Relaxed structures from a DFT study of the aqueous cleavage of the Si-O bond of Si(OSiH3)2(OH)-OSiH3 (a cluster model of SiO2) by two HF; 3 further explicit waters, its parts already together

They can include metastable forms and fragments. Learned potentials proposed many of the starting structures.

The reactants' complex (2 F, 18 H, 7 O and 4 Si atoms, singlet), relaxed in B3LYP-D4 in a continuum of water:
31
pbc="F F F"
O -1.663 0.039 2.202
Si -1.284 -0.257 0.61
O -0.499 -1.658 0.542
Si 0.392 -2.827 -0.2
O -2.666 -0.296 -0.217
Si -3.486 -0.324 -1.649
O -0.334 0.973 0.196
Si 0.03 2.577 0.106
F 0.16 0.876 3.66
F -0.507 -0.81 -2.399
O 3.034 0.539 -0.26
O 1.643 0.321 -2.534
O 2.251 -0.388 2.198
H -2.299 -0.537 2.657
H -0.435 -3.551 -1.191
H 1.587 -2.244 -0.847
H 0.822 -3.772 0.858
H -4.919 -0.143 -1.317
H -3.301 -1.626 -2.325
H -3.04 0.787 -2.519
H 1.094 2.888 1.087
H -1.181 3.377 0.409
H 0.501 2.878 -1.264
H -0.603 0.55 3.129
H 0.376 -0.327 -2.434
H 3.353 1.444 -0.128
H 2.702 0.249 0.626
H 2.117 0.397 -1.658
H 1.517 1.233 -2.839
H 3.031 -0.476 2.766
H 1.604 0.106 2.736
